Calculated properties

Formula & Case & Theory & Remark & Result \\
\hline
α-cristobalite SiO$_{2}$(101) with single silanols (one OH per surface Si) at 4.9 per nm² & reaction O-Hf(C5H5)2Cl* + H2O → O-Hf(C5H5)2(OH)* + HCl (co-reactant's ligand exchange; following O-H* + HfCp2Cl2 → O-Hf(C5H5)2Cl* + HCl; the grafted Hf is bonded to one O of the surface), 1.63 nm² surface cell & transition-state theory on HSE06-D3(BJ)//r2SCAN+rVV10 & r2SCAN+rVV10 missed its lab check on barriers; a higher saddle may lie on the way; the products lie above the transition state & log10 of the rate of crossing the barrier in s⁻¹ (from the gas at 1 Torr, per free site, 100 °C) -4.0; log10 of the rate of crossing the barrier in s⁻¹ (from the gas at 1 Torr, per free site, 200 °C) -2.8; log10 of the rate of crossing the barrier in s⁻¹ (from the gas at 1 Torr, per free site, 300 °C) -2.0; log10 of the rate of crossing the barrier in s⁻¹ (from the gas at 1 Torr, per free site, 400 °C) -1.5; log10 of the rate constant of crossing the barrier in s⁻¹ (from the adsorbed state, 100 °C) -1.5; log10 of the rate constant of crossing the barrier in s⁻¹ (from the adsorbed state, 200 °C) 1.5 \\
(2×1)-reconstructed Si(100) carrying one Cl on every dimer atom & etch step Cl2(g) → Cl (held as an anion, near the surface but with no covalent bond to it) + Cl (on the site's own Si and its neighbour Ge), with the surface's Si-Ge (the named bond) parted (the first reaction of Cl2 near the Si-Ge dimer bond of (*Ge)2(*GeCl)SiCl; Ge in place of three of the site's Si neighbours), 1.18 nm² surface cell & transition-state theory on rev-vdW-DF2//r2SCAN+rVV10 & r2SCAN+rVV10 missed its lab check on barriers; another bond may react more easily & log10 of the rate of crossing the barrier in s⁻¹ (from the gas at 1 Torr, per free site, 25 °C) -3.6; log10 of the rate of crossing the barrier in s⁻¹ (from the gas at 1 Torr, per free site, 250 °C) -1.0; log10 of the rate of crossing the barrier in s⁻¹ (from the gas at 1 Torr, per free site, 600 °C) 0.5; log10 of the rate constant of crossing the barrier in s⁻¹ (from the adsorbed state, 25 °C) 3.3; log10 of the rate constant of crossing the barrier in s⁻¹ (from the adsorbed state, 250 °C) 6.9 \\